| Formula | Case | Theory | Remark | Result |
|---|---|---|---|---|
| β-Si3N4(0001) with 6.0 NH2 and 6.0 NH per nm² | N atom (in F5H5HfN3W; bonded to W and Hf; accepting an H bond from N) of the adsorbed product of the step Hf-N-H* + WF6 → Hf-N-WF5* + HF (earlier: HfCl4 binds at N-H and loses Cl as HCl, then NH3 replaces the grafted group's Cl with NH2, releasing HCl (three times)), coverage 0.67 per nm² | HSE06 ΔSCF on r2SCAN+rVV10 geometries | its lab check passed, but had no case like this; the product may have lower forms | core-level N 1s binding energy (from the vacuum level of the adsorbate-free surface, calibrated to one measured line) 400.67 eV; core-level N 1s binding-energy shift (relative to the substrate's own line) 0.24 eV |
| SiO$_{2}$ (amorphous, 4.1 surface OH per nm²) | N atom (in a molecule with no bond to the surface; bonded to H, C and N; donating an H bond to O) of intact adsorbed 1,2,4-triazole, coverage 0.69 per nm² | PBEsol ΔSCF on r2SCAN+rVV10 geometries | its lab check passed, but had no case like this; one small patch, and a learned potential made the glass; the surface is metastable, as it has a lower form | core-level N 1s binding energy (from the vacuum level of the adsorbate-free surface, calibrated to one measured line) 407.38 eV |
| Ru(0001) surface with a monolayer of hydrogen adsorbed at fcc hollow sites | N atom (bonded to 2 C) of intact adsorbed 1,2,4-triazole, coverage 0.99 per nm² | r2SCAN ΔSCF on r2SCAN+rVV10 geometries | its lab check passed, but had no case like this; a charge-transfer final state, so the main line may lie higher | core-level N 1s binding energy (from the Fermi level, calibrated to one measured line) 399.08 eV |
| aminated monoclinic HfO2(001), with 3.8 bridging NH2 and 3.8 bridging OH per nm² | N atom (in C6H18HfN3; bonded to 2 C and Hf, and to Hf of the surface) of the adsorbed product of the step N-H* + Hf(NMe2)4 → N-Hf(NMe2)3* + HNMe2, coverage 0.95 per nm² | PBEsol ΔSCF on r2SCAN+rVV10 geometries | its lab check passed, but had no case like this; the surface is metastable, as it has a lower form; the product may have lower forms | core-level N 1s binding energy (from the vacuum level of the adsorbate-free surface, calibrated to one measured line) 402.36 eV |